compound	symmetry	system	theory	remark	total magnetic moment per atom [μ_B/atom]
MoVS3Te	P3m1	-1.2% biaxial strain in the (0001) plane	PBE+D3(BJ)	-	0.11
Fe4CoPd	Pm	on the lattice of Fe4CoNi	DFT-LDA	-	1.92
ordered Sr0.5Ca0.5RuO3	I-42m	-	DFT (PBEsol)	-	0.32
chromous iodide (CrI2)	-	two-dimensional crystal	WC	-	1.33
RbLi2CrO3	Cmcm	-	PBE+U	-	0.43
Fe2CoPd	P4/mmm	-3.6% biaxial strain in the (001) plane	DFT (PBE)	-	1.85
C14 NbMn2	-	-	PW91	-	0.00
EuRu2GaAs	I4mm	+1.5% biaxial strain in the (001) plane, other dimensions held	DFT (PBE)	-	1.37
manganous fluoride (MnF2)	-	two-dimensional crystal	DFT (PBE)	-	1.67
cobalt monogermanide (CoGe)	Pm-3m	on the lattice of CoFe	WC	doubtful	0.27
manganese copper nitride (Mn3CuN)	P-4m2	-	DFT (PBE)	-	0.00
HfFe6Ga6	Immm	-1.5% biaxial strain in the (001) plane	DFT-LDA	-	0.69
Pd2RuCoGe2	P-6m2	-	DFT (PBE)	-	0.05
PtCo3SiS2	R-3m	at 20 GPa	DFT (PBEsol)	-	0.21
NiRu	Pm-3m	on the lattice of NiAl	DFT (PBEsol)	-	0.00
Sr2TiCrO6	P4/mmm	-	HSE06 hybrid DFT	-	0.20
Mn6ZnGeC2	P4/mmm	+6.75% shear strain between [100] and [001]	DFT (PBEsol)	-	0.86
Ni2Cu2N	P4/mmm	-	DFT (PBE)	-	0.08
Ge2VSbTe5	P3m1	-2.25% biaxial strain in the (0001) plane, other dimensions held	DFT-LDA	-	0.23
Co3Cu3Sn2	Pmm2	+2.4% uniaxial strain along [100]	DFT (PBEsol)	-	0.32
HfCrC2	P4/mmm	-	r2SCAN meta-GGA	not the ground state	0.50
Ba2FeVO6	Pmm2	-	DFT (PBEsol)	-	0.37
ScV6Sn6	P6/mmm	-	DFT (PBE)	-	0.00
CsKMnH6	F-43m	-	HSE06 hybrid DFT	-	0.33
MnBr2	-	sheet, +1.5% biaxial strain in its plane	LDA (VWN)	-	1.67
Fe2PtNi	P2/m	-	r2SCAN meta-GGA	-	1.76
MnBiAlTe4	-	two-dimensional crystal	DFT (PBE)	-	0.71
WVS2Te2	P-6m2	on the lattice of WMoS2Te2	rev-vdW-DF2	-	0.16
WReS4	P-6m2	-	rev-vdW-DF2	-	0.08
YMnGa	P4/nmm	-	DFT (PBE)	-	0.78
CsKMnF4	I4mm	-	DFT (PBEsol)	-	0.71
Zr2VN	P63/mmc	on the lattice of Zr2AlN	DFT (PBE)	-	0.38